First-principles data

| crystal | symmetry | system | method | result |
|---|---|---|---|---|
| tetragonal CuAlTe2 (copper aluminum telluride) | I-42d | aluminum-site nickel (NiAl), Ni doping level: 25% | r²SCAN | a-axis length 5.956 Å; lattice parameter c 11.96 Å; average bond length at the dopant site (4 nearest neighbors) 2.497 Å; per-atom volume change ΔV/V0 -3.220 % |
| orthorhombic Be2CdSe3 | Fdd2 | selenium-site phosphorus (PSe) (next to 3 Be and 1 Cd), on 1 of 12 sublattice sites | r²SCAN | a-axis length 7.782 Å; b-axis lattice constant 23.44 Å; lattice parameter c 10.69 Å; average bond length at the dopant site (4 nearest neighbors) 2.269 Å; per-atom volume change ΔV/V0 -1.107 % |
| GdVO4 | I41/amd | Ti substituting for Gd, 1 in 6 | PBEsol | a-axis length 7.120 Å; lattice parameter c 6.211 Å; average bond length at the dopant site (8 nearest neighbors) 2.222 Å; per-atom volume change ΔV/V0 -3.122 % |
| rhombohedral SrCuBi | R3m | copper-site nickel (NiCu) (7-fold site), on 1 of 8 sublattice sites | r²SCAN | a-axis length 4.590 Å; lattice parameter c 28.01 Å; average bond length at the dopant site (7 nearest neighbors) 2.917 Å; per-atom volume change ΔV/V0 -0.390 % |
| hexagonal delafossite YCuO2 | - | copper-site tungsten (WCu), on 1 of 8 sublattice sites | r²SCAN | a-axis length 3.553 Å; lattice parameter c 11.33 Å; average bond length at the dopant site (2 nearest neighbors) 1.853 Å; per-atom volume change ΔV/V0 1.108 % |
| monoclinic YWO4 | C2/c | yttrium-site titanium (TiY), on 1 of 4 sublattice sites | r²SCAN | a-axis length 6.794 Å; b-axis lattice constant 10.92 Å; lattice parameter c 4.993 Å; average bond length at the dopant site (8 nearest neighbors) 2.286 Å; per-atom volume change ΔV/V0 -2.498 % |
| LaAuIn5 | P4/mmm | Pb substituting for In (12-fold site), 1 in 20 | r²SCAN | a-axis length 4.838 Å; lattice parameter c 7.719 Å; average bond length at the dopant site (12 nearest neighbors) 3.407 Å; per-atom volume change ΔV/V0 0.702 % |
| trigonal In3PAs2 | P-3m1 | - | PBEsol | a-axis length 3.943 Å; lattice parameter c 9.719 Å |